Computed values

When ReMo3O12 [Im-3m, no. 229] is calculated with PBEsol (remark: doubtful), the DOS within ~0.4 eV of EF is 0.130 states/eV per atom.
When NbMo3Se2Te6 [P3m1] is calculated with vdW-DF2, the DOS within ~0.4 eV of EF is 0.394 states/eV per atom.
We ran PBEsol on Pb2S3 [P21/c, no. 14] (0.5 GPa) and found that its DOS within ~0.4 eV of EF is 0.293 states/eV per atom.
We ran r2SCAN+rVV10 on MoTa2SnSe8 [P2/m, no. 10] and found that its DOS within ~0.4 eV of EF is 0.259 states/eV per atom.
We ran rev-vdW-DF2 on LiFeI4 [P2/m] (spins alternating (100) planes) and found that its DOS within ~0.4 eV of EF is 0.887 states/eV per atom.
When Cr3Te4 [R-3, no. 148] (with the lattice vectors of Mo3Te4) is calculated with HISS, the DOS within ~0.4 eV of EF is 0.263 states/eV per atom.
When Sn3Pt2Se10 [P-3m1, no. 164] is calculated with LDA, the DOS within ~0.4 eV of EF is 0.136 states/eV per atom.
We ran r2SCAN+rVV10 on W2Rh2CoAl5 [P-1] (P-1 order) and found that its DOS within ~0.4 eV of EF is 0.406 states/eV per atom.
We ran HSE12 on UNi6Ge6 [P6/mmm] and found that its DOS within ~0.4 eV of EF is 0.157 states/eV per atom, its spin polarization near EF is 5.36 % and its maximum local spin moment is 1.841 Bohr magnetons.
We ran BLYP on Ni3PdPt4Pb4 [I4mm, no. 107] (+1.5% isotropic strain within the (100) plane) and found that its DOS within ~0.4 eV of EF is 0.806 states/eV per atom.
We ran r2SCAN on Nb3W4Mo [I4/mmm, no. 139] (10 GPa) and found that its DOS within ~0.4 eV of EF is 0.482 states/eV per atom.
When ordered Mg0.5Zn0.5Pd [P4/mmm, no. 123] (P4/mmm ordering, 67% unlike pairs) is calculated with HSE06 (remark: doubtful: the k-mesh, or the interpolation on it, may be too coarse), the DOS within ~0.4 eV of EF is 0.220 states/eV per atom.
We ran r2SCAN+rVV10+SOC on Pt9AuSn2 [P4/mmm, no. 123] (biaxially strained by +3% in the (001) plane, cell otherwise fixed) and found that its DOS within ~0.4 eV of EF is 0.785 states/eV per atom.
We ran r2SCAN on Co6VSi4 [P-6m2, no. 187] (with the lattice vectors of Co6ZrSi4) and found that its DOS within ~0.4 eV of EF is 0.745 states/eV per atom, its spin polarization near EF is -15.90 % and its maximum local spin moment is 0.944 Bohr magnetons.
We ran r2SCAN on Ba2LuWO6 [I4/mmm] and found that its DOS within ~0.4 eV of EF is 0.325 states/eV per atom.
When ScTiPbN [P-3m1] (P-3m1 order with 0% unlike pairs) is calculated with TM, the DOS within ~0.4 eV of EF is 0.489 states/eV per atom.